First-principles data

1. Cd2ScBiO6 (cadmium scandium bismuth oxide) in R3, rhombohedral: SevenNet-0 (machine-learned potential) (remark: without LO-TO splitting) highest zone-center phonon 626 cm⁻¹
2. CdHg5SSe5 in P3m1, trigonal: Stillinger-Weber (force field) (remark: without LO-TO splitting) highest zone-center phonon 351 cm⁻¹
3. YSc2ZnN (yttrium scandium zinc nitride) in P4/mmm, tetragonal: DFT-r2SCAN (remark: without LO-TO splitting) highest zone-center phonon 452 cm⁻¹
4. CdHfF6 in P4/mmm: DFT (LDA) (remark: without LO-TO splitting) highest zone-center phonon 681 cm⁻¹
5. Hg4MgS2Se3 in R3m, rhombohedral: PET-OMat-S (machine-learned potential) (remark: without LO-TO splitting) highest zone-center phonon 280 cm⁻¹
6. CsRbO2 (cesium rubidium oxide) in C2/c, monoclinic: SevenNet-l3i5 (machine-learned potential) (remark: without LO-TO splitting) highest zone-center phonon 761 cm⁻¹
7. SnCd2ZnSe4 in P1: PET-OMAD-S+D3(BJ) (machine-learned potential) (remark: without LO-TO splitting) highest zone-center phonon 237 cm⁻¹
8. BrF6Na in R-3m, rhombohedral: DFT (LDA) (remark: without LO-TO splitting) highest zone-center phonon 585 cm⁻¹
9. BaNbP2 (barium niobium phosphide) in R-3m, rhombohedral: PET-OMat-S (machine-learned potential) (remark: without LO-TO splitting) highest zone-center phonon 329 cm⁻¹
10. intermetallic ThBi in P6_3/mmc, hexagonal: DFT-HSE06 (remark: without LO-TO splitting) highest zone-center phonon 124 cm⁻¹
11. Li2CdGeS3Se in Cm: DFT-PBEsol (remark: without LO-TO splitting) highest zone-center phonon 393 cm⁻¹
12. intermetallic ZrPd2Co in P4/mmm, tetragonal: MACE-MPA-0 (machine-learned potential) (remark: without LO-TO splitting) highest zone-center phonon 207 cm⁻¹